Calculated properties

r2SCAN+rVV10 run on Sn_4/O-TiN(111) (full O layer on the next N sites), lowest-energy 3D or upright configuration (remark: an idealized termination) finished: shortest Sn-Sn distance within the cluster = 2.83 Å, shortest distance to a surface O atom = 2.18 Å, net Bader charge on the cluster = 1.60 e, net Hirshfeld spin moment on the cluster = 0.0 μB, adhesion energy against the free cluster frozen in this shape (positive if bound) = 3.13 eV
r2SCAN+rVV10 run on a 4-atom Sn cluster on bare TaC(100), lowest flat-lying form finished: shortest Sn-Sn distance within the cluster = 3.24 Å, shortest distance to a surface C atom = 2.27 Å, net Bader charge on the cluster = 0.65 e, net Hirshfeld spin moment on the cluster = 0.0 μB, adhesion energy against the free cluster frozen in this shape (positive if bound) = 8.28 eV